When a Ti atom (bonded to 2 O at 1.92 to 2.06 Å, 4 N at 2.01 to 2.64 Å and 1 C at 2.08 Å; bonded to the added C; 0.4 Å outside the electrode's outer plane) at C on N's site (in the electrode's outer plane) in a stack of (010)-oriented monoclinic ZrO$_2$ between two (001)-oriented TiN electrodes with O added at an areal density of 5.5 nm⁻² is calculated with LAK ΔSCF on r²SCAN geometries (remark: atoms' shifts narrowly missed their lab check; one small model of the interface), the core-level Ti 2p binding-energy shift (relative to the same atom without the defect) is -0.18 eV.
When a Ti atom (bonded to 2 O at 2.01 to 2.12 Å, 3 N at 2.07 to 2.16 Å and 1 Al at 2.88 Å; bonded to the added Al; in the electrode's outer plane that the polarization points towards) at Al on Zr's site (2.8 Å into the orthorhombic Hf0.5Zr0.5O2 from the electrode's outer plane that the polarization points towards) in a stack of orthorhombic Hf$_{0.5}$Zr$_{0.5}$O$_2$ capacitor with TiN(111) electrodes is calculated with PBEsol ΔSCF on r²SCAN geometries (remark: atoms' shifts narrowly missed their lab check; one small model of the interface; the stack's own moments are left out), the core-level Ti 2p binding-energy shift (relative to the same atom without the defect) is 0.18 eV, the initial-state part of the Ti 2p shift (relative to the same atom without the defect) is 0.24 eV and the final-state (screening) part of the Ti 2p shift (relative to the same atom without the defect) is -0.06 eV.